Formula	Space group	Case	Theory	Remark	Conduction-band effective mass [m₀]	experimental value
Ga2AlAs3	P3m1	-0.75% biaxial strain in the (0001) plane	RPBE+D3(BJ)	-	0.06	-
ordered In0.5Ga0.25Al0.25N	P3m1, trigonal	(0001) in-plane biaxial strain of -0.8%	DFT-PBEsol	-	0.09	-
AlSb	-	+1% strain along the [111] axis, no transverse cell relaxation	PBE+D3(BJ)	doubtful: the k-points may have missed a band edge, or a crossing of bands	0.34	unstrained AlSb (F-43m): electron mass 0.3 m_e (mean value)
Pb2ZrTiO6	I4mm	-	DFT-PBEsol	doubtful	0.82	-
ottemannite S3Sn2	Pnma, orthorhombic	applied [010]–[001] shear of +1.5%	DFT-PBE	doubtful	0.92	-
LiNa5S6	Amm2, orthorhombic	(010) in-plane biaxial strain of +1.6%	DFT-PBE	-	0.36	-
Sn2Ge2SeS2Te	Pm	+0.8% uniaxial strain along [001]	rev-vdW-DF2	-	0.50	-
AlLaFe2O6	R3	-	DFT-PBEsol	-	2.02	-
AlO3Sc	R32, rhombohedral	-	optB88-vdW	doubtful	1.88	-
O6PbSc2Ti	R32, rhombohedral	at 6 GPa	r2SCAN+rVV10	-	1.91	-
O6SnTi2	C222, orthorhombic	-	DFT-PBE	doubtful	1.75	-
GaIn2Se3	-	freestanding sheet, uniaxial ε = -1% along the shortest lattice translation	DFT-PBEsol	-	0.17	-